| Compound | System | Method | Strain perpendicular to the (0001) plane [%] |
|---|---|---|---|
| β-tridymite SiO2 | (0001) biaxial strain, ε = -1.2% | DFT-PBEsol | 0.915 |